DFT results

crystal	symmetry	case	method	substitution energy [eV]
YSc₂Pd₄In	R3̄m	Y-site La (La_Y), 1/4 substitution	MACE-MPA-0 (machine-learned potential)	0.5